DFT results

Ca3InH2 (Cmcm, no. 63) was studied in DFT (r2SCAN), where its mean Bader basin volume (Ca) equals 16.3 Å³, its mean Bader basin volume (In) equals 63.9 Å³ and its mean Bader basin volume (H) equals 11.9 Å³.
Within r²SCAN+rVV10, KNaAgSb (P21/m) is found to have a mean Bader basin volume (K) of 22.8 Å³, a mean Bader basin volume (Na) of 11.5 Å³, a mean Bader basin volume (Ag) of 30.5 Å³ and a mean Bader basin volume (Sb) of 52.8 Å³.
Within DFT (r2SCAN), BaCrSeO6 (C2) is found to have a mean Bader basin volume (Ba) of 25.5 Å³, a mean Bader basin volume (Cr) of 6.9 Å³, a mean Bader basin volume (Se) of 6.5 Å³ and a mean Bader basin volume (O) of 14.1 Å³.
FeAlW2O8 (P-1, no. 2) was studied in r²SCAN+U, where its mean Bader basin volume (Fe) equals 7.7 Å³, its mean Bader basin volume (Al) equals 3.3 Å³, its mean Bader basin volume (W) equals 9.6 Å³ and its mean Bader basin volume (O) equals 11.8 Å³.
Within r²SCAN+rVV10, SrAl2SnS6 (C2/c, no. 15) is found to have a mean Bader basin volume (Sr) of 18.2 Å³, a mean Bader basin volume (Al) of 5.1 Å³, a mean Bader basin volume (Sn) of 15.8 Å³ and a mean Bader basin volume (S) of 30.2 Å³.
CuAu14Sb (Amm2) was studied in DFT (r2SCAN), where its mean Bader basin volume (Cu) equals 12.2 Å³, its mean Bader basin volume (Au) equals 18.0 Å³ and its mean Bader basin volume (Sb) equals 18.3 Å³.
AlSe2 (C2/m, no. 12) was studied in r²SCAN+rVV10, where its mean Bader basin volume (Al) equals 6.2 Å³ and its mean Bader basin volume (Se) equals 33.0 Å³.
NbBe2 (Fd-3m) was studied in DFT (r2SCAN), where its mean Bader basin volume (Nb) equals 16.5 Å³ and its mean Bader basin volume (Be) equals 9.1 Å³.
Within DFT (r2SCAN), Hf4Ir7Si6 (Im-3m) is found to have a mean Bader basin volume (Hf) of 12.3 Å³, a mean Bader basin volume (Ir) of 19.6 Å³ and a mean Bader basin volume (Si) of 12.2 Å³.
EuRe2O8 (P-3m1, no. 164) was studied in r²SCAN+rVV10, where its mean Bader basin volume (Eu) equals 18.4 Å³, its mean Bader basin volume (Re) equals 11.4 Å³ and its mean Bader basin volume (O) equals 16.7 Å³.
Within r²SCAN+rVV10, NpI5 (P-1, no. 2) is found to have a mean Bader basin volume (Np) of 20.9 Å³ and a mean Bader basin volume (I) of 47.8 Å³.
Within r²SCAN+U, strontium cobalt tungstate (P-1, no. 2) is found to have a mean Bader basin volume (Sr) of 15.8 Å³, a mean Bader basin volume (Co) of 8.8 Å³, a mean Bader basin volume (W) of 8.3 Å³ and a mean Bader basin volume (O) of 12.7 Å³.
Within DFT (r2SCAN), La2Ru2Al3 (C2/m) is found to have a mean Bader basin volume (La) of 23.2 Å³, a mean Bader basin volume (Ru) of 30.3 Å³ and a mean Bader basin volume (Al) of 12.8 Å³.
Within DFT (r2SCAN), Pd2CuSn (Fm-3m, no. 225) is found to have a mean Bader basin volume (Pd) of 16.9 Å³, a mean Bader basin volume (Cu) of 11.9 Å³ and a mean Bader basin volume (Sn) of 15.8 Å³.
Within DFT (r2SCAN), ScTiNi4Ga2 (P-6m2) is found to have a mean Bader basin volume (Sc) of 10.5 Å³, a mean Bader basin volume (Ti) of 10.1 Å³, a mean Bader basin volume (Ni) of 14.8 Å³ and a mean Bader basin volume (Ga) of 14.6 Å³.
Within DFT (r2SCAN), ScPd2Ge (Cmcm, no. 63) is found to have a mean Bader basin volume (Sc) of 11.0 Å³, a mean Bader basin volume (Pd) of 19.9 Å³ and a mean Bader basin volume (Ge) of 15.6 Å³.
Within DFT (r2SCAN), Mg5Pd6Cu (Immm, no. 71) is found to have a mean Bader basin volume (Mg) of 5.4 Å³, a mean Bader basin volume (Pd) of 23.7 Å³ and a mean Bader basin volume (Cu) of 12.9 Å³.
Within DFT (r2SCAN), Hf8ON2 (C2/m) is found to have a mean Bader basin volume (Hf) of 18.8 Å³, a mean Bader basin volume (O) of 9.8 Å³ and a mean Bader basin volume (N) of 12.1 Å³.
C16H16BClFeO3 (P-1, no. 2) was studied in r²SCAN+rVV10, where its mean Bader basin volume (Fe) equals 10.0 Å³, its mean Bader basin volume (H) equals 6.8 Å³, its mean Bader basin volume (B) equals 5.4 Å³, its mean Bader basin volume (C) equals 10.3 Å³, its mean Bader basin volume (O) equals 18.5 Å³ and its mean Bader basin volume (Cl) equals 29.5 Å³.
C7H6N2S2 (P21/c) was studied in r²SCAN+rVV10, where its mean Bader basin volume (C) equals 10.3 Å³, its mean Bader basin volume (H) equals 5.4 Å³, its mean Bader basin volume (N) equals 11.9 Å³ and its mean Bader basin volume (S) equals 27.8 Å³.
TlCeW2O8 (C2/c, no. 15) was studied in r²SCAN+U, where its mean Bader basin volume (Tl) equals 26.9 Å³, its mean Bader basin volume (Ce) equals 17.2 Å³, its mean Bader basin volume (W) equals 9.1 Å³ and its mean Bader basin volume (O) equals 13.5 Å³.
HfTi2GaC (P4/mmm) was studied in DFT (r2SCAN), where its mean Bader basin volume (Hf) equals 14.9 Å³, its mean Bader basin volume (Ti) equals 11.4 Å³, its mean Bader basin volume (Ga) equals 25.3 Å³ and its mean Bader basin volume (C) equals 13.8 Å³.
Within DFT (r2SCAN), LaRh2Ga2 (P4/nmm, no. 129) is found to have a mean Bader basin volume (La) of 21.2 Å³, a mean Bader basin volume (Rh) of 21.4 Å³ and a mean Bader basin volume (Ga) of 15.1 Å³.
Zr2Se3 (C2/c) was studied in DFT (r2SCAN), where its mean Bader basin volume (Zr) equals 14.2 Å³ and its mean Bader basin volume (Se) equals 29.1 Å³.
NbWB2 (Amm2, no. 38) was studied in DFT (r2SCAN), where its mean Bader basin volume (Nb) equals 11.8 Å³, its mean Bader basin volume (W) equals 14.1 Å³ and its mean Bader basin volume (B) equals 8.7 Å³.
Within DFT (r2SCAN), Mn2FeAl (Pmm2, no. 25) is found to have a mean Bader basin volume (Mn) of 13.7 Å³, a mean Bader basin volume (Fe) of 16.2 Å³ and a mean Bader basin volume (Al) of 9.6 Å³.
Within r²SCAN+rVV10, SrRuGe (P4/nmm, no. 129) is found to have a mean Bader basin volume (Sr) of 21.7 Å³, a mean Bader basin volume (Ru) of 19.9 Å³ and a mean Bader basin volume (Ge) of 26.7 Å³.
Within DFT (r2SCAN), Sc3Ag2Au (P4/mmm, no. 123) is found to have a mean Bader basin volume (Sc) of 11.7 Å³, a mean Bader basin volume (Ag) of 27.3 Å³ and a mean Bader basin volume (Au) of 28.6 Å³.
HfPdPt (I4mm, no. 107) was studied in DFT (r2SCAN), where its mean Bader basin volume (Hf) equals 12.3 Å³, its mean Bader basin volume (Pd) equals 17.9 Å³ and its mean Bader basin volume (Pt) equals 20.8 Å³.
Within DFT (r2SCAN), W2Cr (Cmcm, no. 63) is found to have a mean Bader basin volume (W) of 16.3 Å³ and a mean Bader basin volume (Cr) of 10.9 Å³.
Within DFT (r2SCAN), tin dioxide (Pnma, no. 62) is found to have a mean Bader basin volume (Sn) of 10.3 Å³ and a mean Bader basin volume (O) of 15.0 Å³.
Sc8RuIr2 (C2/m, no. 12) was studied in DFT (r2SCAN), where its mean Bader basin volume (Sc) equals 13.0 Å³, its mean Bader basin volume (Ru) equals 41.4 Å³ and its mean Bader basin volume (Ir) equals 38.5 Å³.